orthorhombic MgGeN2 (space group Pna21, No. 33) by r²SCANh → E_f -0.74 eV per atom